Computed values

Na$_{4}$Au$_{2}$SbAs (Amm2, No. 38) (-1.5% isotropic strain within the (100) plane) was studied in HSE06@PBE, where its calculated smallest direct gap equals 0.708 eV.
In$_{2}$AlGaSb$_{4}$ (P3m1, No. 156) was studied in r2SCAN+D3(BJ) (remark: doubtful: the gap is so narrow that the bands may be crossed or inverted), where its calculated smallest direct gap equals 0.049 eV.